Al8Mo3 (C2/m); r2SCAN+SOC (remark: not checked against measurements; it has a gap in HSE06, so may be no metal); squared Drude plasma energy (xx, along a): 0.224 eV²; squared Drude plasma energy (yy, along b): 0.117 eV²; squared Drude plasma energy (zz): 0.233 eV²
Si(nPr)Cl3 adsorbed on Si(100)-(2×1), with one H on each dimer atom, coverage 0.85 per nm², intact; HSE06-D3//r2SCAN+rVV10 (remark: not checked against measurements); adsorption energy (negative if bound): -0.55 eV
wurtzite-type Al0.67Sc0.33N containing Ti at 6.25% of cation sites and charge-balancing cation vacancies at 2.08% of cation sites, stress-free, one quasi-random Al28Sc16Ti3N48 cell; r2SCAN+rVV10; effective coordination number of Al: 4.0; mean bond length of Al: 1.906 Å; effective coordination number of Sc: 4.1; mean bond length of Sc: 2.088 Å; effective coordination number of Ti: 4.1; mean bond length of Ti: 1.949 Å
aqueous SiH(SiH3)2-H + H2O reaction (Si-H cleavage, Si cluster model), 1 further explicit water, in pure water, direct path with no adduct; LC-ωPBE-D3(BJ)/SMD//B3LYP-D4 (remark: this method missed its lab check); Gibbs energy of the reactant complex relative to the separated reactants (25 °C): 19.1 kJ/mol; Gibbs energy of the transition state relative to the separated reactants (Si-O forms, Si-H breaks and 2 H transfers, 25 °C): 167.8 kJ/mol; Gibbs energy of the product complex relative to the separated reactants (25 °C): -19.7 kJ/mol
amorphous In-Ga-Zn oxide (In:Ga:Zn = 1:3:2), O atom (bonded to 2 Ga and 1 Zn; 2.44 Å from the defect) at an O vacancy (charge +2; the missing O was bonded to 2 In, 1 Ga and 1 Zn; nearest metals In at 2.1 Å, Ga at 2.2 Å, Zn at 2.5 Å, Zn at 3.6 Å and In at 3.6 Å); HSE06 on r2SCAN geometries (remark: such values missed their lab check; a learned potential made the glass); quadrupole coupling C_Q of ¹⁷O: 5.59 MHz
product complex of the gas-phase ligand exchange ZnCl2 + Zn(C2H5)2 → Zn(C2H5)Cl + Zn(C2H5)Cl, singlet; ωB97X-D3(BJ); Zn-Cl distance (bond that the reaction breaks): 2.34 Å; Zn-Cl Mayer bond order (bond that the reaction breaks): 0.52; Zn-C distance (bond that the reaction breaks): 5.16 Å; Zn-C Mayer bond order (bond that the reaction breaks): 0.00; Zn-C distance (bond that the reaction forms): 1.96 Å; Zn-C Mayer bond order (bond that the reaction forms): 1.06
aqueous cleavage of the Sn-O bond of Sn(OH)3-OSn(OH)2CH3 (a cluster model of a tin-oxo resist) by F⁻, 3 further explicit waters, etchant at 1 mol/L, a path on which the metal first binds the new group; ωB97M-V/SMD//B3LYP-D4 (remark: this method missed its lab check; the metal has fewer neighbors than in many solids, so may react far more easily than its film; the metal may hold too few waters; ωB97M-V's barriers on metals are below measured ones; forms with a further bridge, which can be much lower, were left out); Gibbs energy barrier at 25 °C (largest rise from the reactants or any minimum reached first): 50.5 kJ/mol; log10 of the Eyring rate per bond in s⁻¹ (25 °C, 1 mol/L of etchant): 3.9
gas-phase dissociative electron attachment e⁻ + GeH3(OSiMe3) → GeH3 + OSiMe3⁻; PBE0-D3(BJ)//ωB97X-D3(BJ) (remark: not checked against measurements); thermochemical threshold energy at 0 K: 1.51 eV
an extra Li atom in amorphous La2Si2O7, charge +1, mean over cells; r²SCAN (remark: not checked against measurements; a learned potential made the glass); barrier to migrate 10 Å from its lowest site: 1.39 eV
interstitial F at the asymmetric 52.2° grain boundary (3 -4 0)/(2 -11 10) (Σ75) in fcc Cu, site ranked 21 of 62 from the most stable by a learned potential, 1.04 solute atoms per nm²; PBEsol + Landauer transport (remark: the same calculation in r2SCAN missed its lab check on pure metals' clean boundaries; the solute changed the boundary's structure; may depend on the cell's size); specific resistance added to the clean boundary's: 0.046 fΩ m²; specific resistance: 0.241 fΩ m²; mean electron reflection probability: 22.0 %; Landauer conductance per area: 0.9117 ×10¹⁵ S/m²
ZrAl3 (I4/mmm), ruthenium substitutional on aluminum, the 4d Al site, D023 structure; GGA-PBEsol (remark: not checked against measurements); formation energy relative to that of Ru's most stable site (extreme Al-rich limit, where a native defect costs no energy): 1.54 eV; formation energy relative to that of Ru's most stable site (extreme Zr-rich limit, where a native defect costs no energy): 0.03 eV; formation energy relative to that of Ru's most stable site (chemical potentials midway between their two extremes): 0.03 eV
pair of neutral Al and Cs atoms in vacuum, lowest electronic state found, spin-unrestricted; scalar-relativistic r2SCAN; expectation value of S² (0.25 Å apart): 2.00; expectation value of S² (0.3 Å apart): 2.00; expectation value of S² (0.35 Å apart): 2.01; expectation value of S² (0.4 Å apart): 2.01; expectation value of S² (0.45 Å apart): 2.02; expectation value of S² (0.5 Å apart): 6.01
a-In2O3, O atom (bonded to 4 In; 3.45 Å from the defect) at an O vacancy holding one H (charge -1; as H on metal; the missing O was bonded to 3 In; nearest metals In at 1.4 Å, In at 1.9 Å, In at 2.3 Å, In at 3.1 Å and In at 3.8 Å); HSE06 on r2SCAN geometries (remark: such values missed their lab check; a learned potential made the glass; metals trap two of the electrons, and in HSE06 such forms are almost never as stable as charge +1); quadrupole coupling C_Q of ¹⁷O: 3.88 MHz
reaction MoCp2Cl2* + Al* → MoCp2Cl* + AlCl* on Mo(110); optB88-vdW//rev-vdW-DF2 (remark: the same calculation in rev-vdW-DF2 missed its lab check; further bonds break past the saddle); activation barrier from the separately adsorbed reactants: 0.13 eV
bare anatase TiO2(101) slab, ordered monolayer of the amine C6H7N (R-NH2 → RNH2*, R = phenyl), 3.45 molecules per nm², 2 per cell; BEEF-vdW on rev-vdW-DF2 geometries (remark: this kind of calculation missed its lab check; such changes were mostly too negative); change in work function on coating (the step in the vacuum level, with no band bending): -1.74 eV
gaseous B2H6⁺, doublet, cation of: diborane; ωB97X-D3(BJ); B-B distance: 1.588 Å; shortest B-H distance: 1.176 Å